Computed values

Compound; Method; Remark; Shortest Mo-N distance (adsorbate Mo, surface N) [Å]; Minimum Mo-Mo bond length between adsorbate and surface [Å]; Shortest C-Mo distance (adsorbate C, surface Mo) [Å]; Shortest O-Mo distance (adsorbate O, surface Mo) [Å]; Longest Mo–C bond in the adsorbed species [Å]; r(Mo–O) within the adsorbate [Å]
Mo(CO)2 adsorbed on Mo/N-terminated β-Mo2N(001); rev-vdW-DF2; the surface itself rearranges; 1.91; 2.49; 2.15; 2.19; 2.55; 2.02